Calculated properties

We ran r2SCAN + spin-orbit coupling on AgI2 (P-1) and found that its spin-orbit-induced spin splitting in the valence band is 0.00 meV, its valence-band spin-splitting coefficient α is 0.00 eV Å, its conduction band spin-splitting energy is 0.00 meV and its spin-splitting coefficient αCB is 0.00 eV Å.